tetragonal NiRh5Zn2B2 (P4/mbm, #127)
functional: r2SCAN
DOS(E_F): 0.36 per eV per atom

orthorhombic La3Pd4P4 (Immm, #71)
functional: r2SCAN
DOS(E_F): 0.34 per eV per atom

trigonal Ti3Ni4Al2 (P-3m1, #164)
functional: r2SCAN
DOS(E_F): 0.80 per eV per atom

rhombohedral Ba4ScIr3O12 (R-3m, #166)
functional: r2SCAN
DOS(E_F): 0.38 per eV per atom

monoclinic Pd3AgZn (C2/m, #12)
functional: r2SCAN
DOS(E_F): 0.32 per eV per atom

TiWAs4 (Cm)
functional: r2SCAN
DOS(E_F): 0.055 per eV per atom

tetragonal Ni2AuAl (P4/mmm, #123)
functional: r2SCAN
DOS(E_F): 0.50 per eV per atom

orthorhombic TiCu4Zn (Pmmm, #47)
functional: r2SCAN
DOS(E_F): 0.47 per eV per atom

tetragonal NbCoAuZn (P4mm, #99)
functional: r2SCAN
DOS(E_F): 0.40 per eV per atom

tetragonal SrPt2AlGe (P4/nmm, #129)
functional: r2SCAN
DOS(E_F): 0.54 per eV per atom

orthorhombic La2Rh2AuSi3 (Amm2, #38)
functional: r2SCAN
DOS(E_F): 0.52 per eV per atom

La2AlSn2 (C2/m)
functional: r2SCAN
DOS(E_F): 0.28 per eV per atom